BEEF-vdW predicts that SnZrS4 (No. 12) has a photon energy at which the absorption coefficient reaches 10 μm⁻¹ of 1.643 eV, a reflectance at 589 nm of 33.28 %, a refractive index at 589 nm of 3.196, a k at 589 nm of 1.246, a refractive index at 193 nm of 2.152 and a k at 193 nm of 2.347.

DFT-PBEsol gives Ca2ZnCdP2 (P2/m) (2 + 2 superlattice) a photon energy at which the absorption coefficient reaches 10 μm⁻¹ of 1.812 eV, a reflectance at 589 nm of 46.47 %, a refractive index at 589 nm of 4.817, a k at 589 nm of 1.469, a refractive index at 193 nm of 1.132 and a k at 193 nm of 1.731.

sX-LDA predicts that indium vanadate (No. 88) has a photon energy at which the absorption coefficient reaches 10 μm⁻¹ of 4.123 eV, a reflectance at 589 nm of 16.32 %, a refractive index at 589 nm of 2.356, a k at 589 nm of 0.000, a refractive index at 193 nm of 2.464 and a k at 193 nm of 0.911.

r²SCAN+rVV10 predicts that Ga2Se2S (I41md) has a photon energy at which the absorption coefficient reaches 10 μm⁻¹ of 3.423 eV, a reflectance at 589 nm of 19.93 %, a refractive index at 589 nm of 2.613, a k at 589 nm of 0.002, a refractive index at 193 nm of 2.201 and a k at 193 nm of 1.996.

Experimentally, SbNbO4 (stibiocolumbite, Pna21) has a refractive index of 2.46 (at 589 nm, greatest principal value). MS0 predicts that SbNbO4 (Cmc21) has a photon energy at which the absorption coefficient reaches 10 μm⁻¹ of 3.142 eV, a reflectance at 589 nm of 19.11 %, a refractive index at 589 nm of 2.553, a k at 589 nm of 0.000, a refractive index at 193 nm of 1.857 and a k at 193 nm of 1.679.

DFT (r2SCAN) gives CeZrS4 (P4/mmm) (1 + 1 superlattice) a photon energy at which the absorption coefficient reaches 10 μm⁻¹ of 1.376 eV, a reflectance at 589 nm of 42.67 %, a refractive index at 589 nm of 3.361, a k at 589 nm of 2.106, a refractive index at 193 nm of 1.970 and a k at 193 nm of 1.491.

hybrid DFT (HSE06) gives K6OS2 (No. 164) a photon energy at which the absorption coefficient reaches 10 μm⁻¹ of 4.049 eV, a reflectance at 589 nm of 9.067 %, a refractive index at 589 nm of 1.862, a k at 589 nm of 0.000, a refractive index at 193 nm of 2.370 and a k at 193 nm of 1.026.

DD-PBE0 predicts that RbCsC2N2 (No. 6) (superlattice with a 1 + 1 repeat) has a photon energy at which the absorption coefficient reaches 10 μm⁻¹ of 9.692 eV, a reflectance at 589 nm of 4.003 %, a refractive index at 589 nm of 1.500, a k at 589 nm of 0.000, a refractive index at 193 nm of 1.595 and a k at 193 nm of 0.000.

hybrid DFT (HSE06) gives Zn2YLaAs2O2 (No. 11) (superlattice with a 2 + 2 repeat) a photon energy at which the absorption coefficient reaches 10 μm⁻¹ of 2.970 eV, a reflectance at 589 nm of 28.18 %, a refractive index at 589 nm of 3.263, a k at 589 nm of 0.004, a refractive index at 193 nm of 1.411 and a k at 193 nm of 2.123.

In the lab, BP (F-43m) shows a refractive index of 3.34 (at 458 nm, 298 K, Brewster angle). hybrid DFT (HSE06) gives zinc-blende boron phosphide a photon energy at which the absorption coefficient reaches 10 μm⁻¹ of 4.444 eV, a reflectance at 589 nm of 23.68 %, a refractive index at 589 nm of 2.896, a k at 589 nm of 0.000, a refractive index at 193 nm of 4.726 and a k at 193 nm of 1.320.

DFT-PBEsol gives Ge4SeSTe2 (No. 6) (superlattice with a 1 + 1 repeat) a photon energy at which the absorption coefficient reaches 10 μm⁻¹ of 0.872 eV, a reflectance at 589 nm of 48.20 %, a refractive index at 589 nm of 4.766, a k at 589 nm of 1.885, a refractive index at 193 nm of 0.999 and a k at 193 nm of 2.035.

hybrid DFT (HSE06) gives Ti2PbBaO6 (No. 99) (superlattice with a 1 + 1 repeat) a photon energy at which the absorption coefficient reaches 10 μm⁻¹ of 4.561 eV, a reflectance at 589 nm of 15.98 %, a refractive index at 589 nm of 2.332, a k at 589 nm of 0.000, a refractive index at 193 nm of 2.281 and a k at 193 nm of 1.457.

DFT (LDA) predicts that ZnMg2As2 (No. 156) has a photon energy at which the absorption coefficient reaches 10 μm⁻¹ of 1.667 eV, a reflectance at 589 nm of 44.14 %, a refractive index at 589 nm of 4.622, a k at 589 nm of 1.221, a refractive index at 193 nm of 0.891 and a k at 193 nm of 2.415.

DFT (r2SCAN) predicts that gallium(III) telluride (No. 109) has a photon energy at which the absorption coefficient reaches 10 μm⁻¹ of 2.472 eV, a reflectance at 589 nm of 28.53 %, a refractive index at 589 nm of 3.279, a k at 589 nm of 0.202, a refractive index at 193 nm of 1.582 and a k at 193 nm of 2.184.

hybrid DFT (HSE06) gives Cd3S2Se (No. 9) a photon energy at which the absorption coefficient reaches 10 μm⁻¹ of 3.317 eV, a reflectance at 589 nm of 21.11 %, a refractive index at 589 nm of 2.686, a k at 589 nm of 0.181, a refractive index at 193 nm of 2.669 and a k at 193 nm of 1.671.

sX-LDA gives Al2SbAs (No. 65) (superlattice with a 1 + 1 repeat) a photon energy at which the absorption coefficient reaches 10 μm⁻¹ of 2.689 eV, a reflectance at 589 nm of 31.35 %, a refractive index at 589 nm of 3.543, a k at 589 nm of 0.076, a refractive index at 193 nm of 1.113 and a k at 193 nm of 2.556.

DFT-PBEsol predicts that ZnSrPF (No. 129) has a photon energy at which the absorption coefficient reaches 10 μm⁻¹ of 2.603 eV, a reflectance at 589 nm of 29.32 %, a refractive index at 589 nm of 3.361, a k at 589 nm of 0.027, a refractive index at 193 nm of 0.728 and a k at 193 nm of 1.914.

GW (G₀W₀@r²SCAN) predicts that SnMg2GeO6 (No. 12) (superlattice with a 1 + 1 repeat) has a photon energy at which the absorption coefficient reaches 10 μm⁻¹ of 5.884 eV, a reflectance at 589 nm of 8.732 %, a refractive index at 589 nm of 1.839, a k at 589 nm of 0.000, a refractive index at 193 nm of 2.099 and a k at 193 nm of 0.239.

DFT-PBEsol predicts that Sr2MnZnO2SeS (P3m1) (1 + 1 superlattice) (remark: doubtful: the result may have an error that comes from the set-up or the analysis) has a photon energy at which the absorption coefficient reaches 10 μm⁻¹ of 3.209 eV.

Measurements on GeSe2 (phase not stated) find a refractive index of 2.83 (at 589 nm, middle principal value). hybrid DFT (HSE06) predicts that germanium diselenide (No. 122) has a photon energy at which the absorption coefficient reaches 10 μm⁻¹ of 3.048 eV, a reflectance at 589 nm of 22.89 %, a refractive index at 589 nm of 2.834, a k at 589 nm of 0.000, a refractive index at 193 nm of 1.934 and a k at 193 nm of 1.960.

DFT-PBEsol gives CdLaCsS3 (No. 63) a photon energy at which the absorption coefficient reaches 10 μm⁻¹ of 3.225 eV, a reflectance at 589 nm of 19.36 %, a refractive index at 589 nm of 2.571, a k at 589 nm of 0.000, a refractive index at 193 nm of 2.027 and a k at 193 nm of 1.679.

evGW0@r²SCAN gives Al2SeSCl2 (No. 6) a photon energy at which the absorption coefficient reaches 10 μm⁻¹ of 6.582 eV, a reflectance at 589 nm of 9.722 %, a refractive index at 589 nm of 1.906, a k at 589 nm of 0.000, a refractive index at 193 nm of 2.531 and a k at 193 nm of 0.089.

Measurements on CdO (Fm-3m) find a refractive index of 2.49 (monteponite (halite type), at 589 nm). r²SCAN+D4 predicts that B1 cadmium oxide has a photon energy at which the absorption coefficient reaches 10 μm⁻¹ of 2.302 eV, a reflectance at 589 nm of 19.88 %, a refractive index at 589 nm of 2.538, a k at 589 nm of 0.391, a refractive index at 193 nm of 1.971 and a k at 193 nm of 0.695.

When MgGeO3 (phase not stated) is measured, the refractive index is 1.759 (at 589 nm, greatest principal value). SCAN gives CaIrO3-type magnesium metagermanate a photon energy at which the absorption coefficient reaches 10 μm⁻¹ of 5.123 eV, a reflectance at 589 nm of 10.05 %, a refractive index at 589 nm of 1.929, a k at 589 nm of 0.000, a refractive index at 193 nm of 2.207 and a k at 193 nm of 0.281.

DFT-PBEsol gives ScYC3N6 (No. 8) (superlattice with a 1 + 1 repeat) a photon energy at which the absorption coefficient reaches 10 μm⁻¹ of 3.114 eV, a reflectance at 589 nm of 21.08 %, a refractive index at 589 nm of 2.698, a k at 589 nm of 0.011, a refractive index at 193 nm of 2.021 and a k at 193 nm of 1.409.

Measurements on SnO2 (rutile, P42/mnm) find a refractive index of 2 (approximate). DFT (r2SCAN) gives alpha-PbO2-type tin dioxide (No. 60) a photon energy at which the absorption coefficient reaches 10 μm⁻¹ of 4.103 eV, a k at 589 nm of 0.013 and a refractive index at 193 nm of 2.271.

DFT-PBEsol gives HgZnMg4As4 (No. 156) (superlattice with a 1 + 1 repeat) a photon energy at which the absorption coefficient reaches 10 μm⁻¹ of 1.357 eV, a reflectance at 589 nm of 45.55 %, a refractive index at 589 nm of 4.578, a k at 589 nm of 1.586, a refractive index at 193 nm of 0.868 and a k at 193 nm of 2.369.

hybrid DFT (HSE06) gives TlAgSe (P4/nmm) a photon energy at which the absorption coefficient reaches 10 μm⁻¹ of 1.530 eV, a reflectance at 589 nm of 34.30 %, a refractive index at 589 nm of 3.670, a k at 589 nm of 0.731, a refractive index at 193 nm of 1.773 and a k at 193 nm of 1.893.

MS-PBEl gives lithium metathioborate (No. 122) a photon energy at which the absorption coefficient reaches 10 μm⁻¹ of 5.008 eV, a reflectance at 589 nm of 16.82 %, a refractive index at 589 nm of 2.390, a k at 589 nm of 0.000, a refractive index at 193 nm of 3.196 and a k at 193 nm of 1.569.

LAK predicts that Ag2SiSSe2 (No. 36) has a photon energy at which the absorption coefficient reaches 10 μm⁻¹ of 2.595 eV, a reflectance at 589 nm of 24.36 %, a refractive index at 589 nm of 2.948, a k at 589 nm of 0.047, a refractive index at 193 nm of 2.178 and a k at 193 nm of 1.534.

HSE03 gives zinc cyanamide (No. 166) a photon energy at which the absorption coefficient reaches 10 μm⁻¹ of 5.174 eV, a reflectance at 589 nm of 13.59 %, a refractive index at 589 nm of 2.168, a k at 589 nm of 0.000, a refractive index at 193 nm of 2.059 and a k at 193 nm of 1.382.

DFT (r2SCAN) gives RbO (No. 64) a photon energy at which the absorption coefficient reaches 10 μm⁻¹ of 3.495 eV, a reflectance at 589 nm of 6.975 %, a refractive index at 589 nm of 1.718, a k at 589 nm of 0.000, a refractive index at 193 nm of 1.860 and a k at 193 nm of 0.287.